orthorhombic AlMgSi in No. 62 by TASK (remark: not checked against measurements) → G/A (ballistic) across (111) 0.532 ×10¹⁵ S/m², mean ballistic G/A, averaged over all planes 0.476 ×10¹⁵ S/m²
orthorhombic Zn<sub>2</sub>Lu in No. 74, r2SCAN-relaxed structure, a < b < c by LAK → G/A (ballistic) across (001) 0.438 ×10¹⁵ S/m², G/A (ballistic) across (100) 0.577 ×10¹⁵ S/m², G/A (ballistic) across (010) 0.525 ×10¹⁵ S/m², G/A (ballistic) across (110) 0.577 ×10¹⁵ S/m², G/A (ballistic) across (101) 0.560 ×10¹⁵ S/m², G/A (ballistic) across (011) 0.508 ×10¹⁵ S/m²